Task: estimate the r2SCAN meta-GGA result for the PdNiGaAs(100) surface (Pmn21, no. 31) (5.2 Å film).
Answer: near-Fermi-level density of states (DOS, window half-width ≈ 0.2 eV) 0.575 states/eV per atom

Task: estimate the DFT (PBE) result for the (100) surface of VTiO4 (Cmmm) (9.8 Å film).
Answer: near-Fermi-level density of states (DOS, window half-width ≈ 0.2 eV) 0.332 states/eV per atom, spin polarization near the Fermi level 97.37 % and largest atomic spin magnetic moment 0.995 μ_B

Task: estimate the DFT (PBEsol) result for the (001) surface of rock-salt TiN (Fm-3m) (8.4 Å film).
Answer: near-Fermi-level density of states (DOS, window half-width ≈ 0.2 eV) 0.546 states/eV per atom

Q: What does DFT (PBEsol) give for ScAuSi (P-6m2, no. 187)?
A: The near-Fermi-level density of states (DOS, window half-width ≈ 0.2 eV) is 0.366 states/eV per atom.

Task: estimate the DFT-LDA result for the AgCu2Sn(001) surface (Cmcm, no. 63) (6.6 Å film) (remark: doubtful).
Answer: near-Fermi-level density of states (DOS, window half-width ≈ 0.2 eV) 0.373 states/eV per atom

Q: What does r2SCAN meta-GGA give for a (100) film of AgCuAl (about 8 Å thick) (remark: doubtful)?
A: The near-Fermi-level density of states (DOS, window half-width ≈ 0.2 eV) is 0.275 states/eV per atom.

Q: What does DFT-LDA give for the (010) surface of PdSe2 (Pa-3) (6.3 Å film)?
A: The near-Fermi-level density of states (DOS, window half-width ≈ 0.2 eV) is 0.265 states/eV per atom.

Q: What does DFT (PBE) give for a nanosheet of Sn3H?
A: The near-Fermi-level density of states (DOS, window half-width ≈ 0.2 eV) is 0.029 states/eV per atom.

Measurements on Fe0.5Ni0.5 (alloy, Fm-3m) find an ordered moment of 2.54 μB (single crystal, for Fe, 300 K, disordered, neutron scattering).
Q: What does DFT (PBE) give for NiFe (R-3m)?
A: The near-Fermi-level density of states (DOS, window half-width ≈ 0.2 eV) is 0.876 states/eV per atom, the average Fermi velocity is 3.574 10⁵ m/s, the spin polarization near the Fermi level is -52.15 % and the largest atomic spin magnetic moment is 2.461 μ_B.

Q: What does r2SCAN meta-GGA give for the (001) surface of rock-salt YSe (Fm-3m) (14.2 Å film)?
A: The near-Fermi-level density of states (DOS, window half-width ≈ 0.2 eV) is 0.410 states/eV per atom.

Task: estimate the DFT (PBE) result for the (100) surface of LuRu2Si2 (I4/mmm) (8.3 Å film).
Answer: near-Fermi-level density of states (DOS, window half-width ≈ 0.2 eV) 0.688 states/eV per atom

Q: What does DFT (PBE) give for the PtPdGeSi(100) surface (Pmn21, no. 31) (3.6 Å film)?
A: The near-Fermi-level density of states (DOS, window half-width ≈ 0.2 eV) is 0.550 states/eV per atom.

Task: estimate the DFT-LDA result for TiNbB2 (Amm2, no. 38).
Answer: near-Fermi-level density of states (DOS, window half-width ≈ 0.2 eV) 0.412 states/eV per atom and average Fermi velocity 4.290 10⁵ m/s

Task: estimate the r2SCAN meta-GGA result for Al2NP (R-3m, no. 166).
Answer: near-Fermi-level density of states (DOS, window half-width ≈ 0.2 eV) 0.176 states/eV per atom and average Fermi velocity 8.213 10⁵ m/s

Q: What does DFT (PBE) give for C40 TaSi2 (P6422)?
A: The near-Fermi-level density of states (DOS, window half-width ≈ 0.2 eV) is 0.342 states/eV per atom.

Task: estimate the DFT (PBEsol) result for a (100) film of SrAl4 (about 9 Å thick, with Ba for the outermost Sr) (remark: doubtful).
Answer: near-Fermi-level density of states (DOS, window half-width ≈ 0.2 eV) 0.449 states/eV per atom

Q: What does DFT (PBEsol) give for the B27 TiSi(001) surface (10.0 Å film)?
A: The near-Fermi-level density of states (DOS, window half-width ≈ 0.2 eV) is 0.875 states/eV per atom.

Task: estimate the DFT (PBEsol) result for the TiGeSi(010) surface (P21/c, no. 14) (4.9 Å film).
Answer: near-Fermi-level density of states (DOS, window half-width ≈ 0.2 eV) 0.651 states/eV per atom

Q: What does DFT (PBE) give for the Ni(111) surface (Fm-3m, no. 225) (7.9 Å film)?
A: The near-Fermi-level density of states (DOS, window half-width ≈ 0.2 eV) is 1.665 states/eV per atom, the spin polarization near the Fermi level is -80.69 % and the largest atomic spin magnetic moment is 0.657 μ_B.

Task: estimate the DFT (PBE) result for the Li5Bi(10-10) surface (R32, no. 155) (6.1 Å film).
Answer: near-Fermi-level density of states (DOS, window half-width ≈ 0.2 eV) 0.411 states/eV per atom

Q: What does DFT (PBEsol) give for the ScTaB2(110) surface (Pmn21, no. 31) (8.4 Å film)?
A: The near-Fermi-level density of states (DOS, window half-width ≈ 0.2 eV) is 0.524 states/eV per atom.

Task: estimate the DFT (PBEsol) result for the (100) surface of WMoSi4 (C2/m) (7.8 Å film).
Answer: near-Fermi-level density of states (DOS, window half-width ≈ 0.2 eV) 0.556 states/eV per atom

Task: estimate the optB88-vdW result for the Ti2V2CN(100) surface (C2/m, no. 12) (6.8 Å film).
Answer: near-Fermi-level density of states (DOS, window half-width ≈ 0.2 eV) 0.868 states/eV per atom, spin polarization near the Fermi level 12.62 % and largest atomic spin magnetic moment 1.019 μ_B

Q: What does DFT (PBE) give for Fe2P-type Pt2Ge?
A: The near-Fermi-level density of states (DOS, window half-width ≈ 0.2 eV) is 0.200 states/eV per atom.